DFT results

Experimentally, CaS (Fm-3m) has a band gap of 4.41 eV. Calculations on rock-salt CaS in Fm-3m with HSE06@PBE yield a computed band-gap energy of 3.5 eV.
As measured, AlAs (F-43m) has a band gap of 2.15 eV (zincblende, 300 K, indirect, excitonic gap, photoluminescence). With HSE06+SOC, we obtain for cubic AlAs a computed band-gap energy of 2.0 eV.
With rev-vdW-DF2, we obtain for ordered Sn₁.₅Si₁.₅N₄ in R3 an electron band mass of 0.24 m_0.
With DFT-PBE, we obtain for ordered Sc₀.₅Ga₀.₅N in C2/m an E_f of -0.9 eV atom⁻¹.